DFT results

| Compound | Space group | Method | Shear modulus [GPa] | Young's modulus [GPa] |
|---|---|---|---|---|
| GaTiTaO₆ (gallium titanium tantalum oxide) | P4₂nm | r2SCAN meta-GGA | 116 | 298 |
| Li₂PdO₃ (lithium palladium oxide) | C2/m | r2SCAN meta-GGA | 66 | 168 |